Calculated properties

Zr2GaP [No. 166] / DFT-PBEsol / elastic constant C13 108.3 GPa / elastic constant C33 143.1 GPa / elastic constant C44 90.91 GPa / Drude plasma energy (mean over directions) 1.933 eV / Drude plasma energy (in the basal plane) 2.034 eV / Drude plasma energy (along c) 1.711 eV